Computed values

formula  space group  theory  valence-band separation E_v1 − E_v2 [eV]
rhombohedral (NH3OH)3PO4  R3c  r2SCAN+rVV10  0.00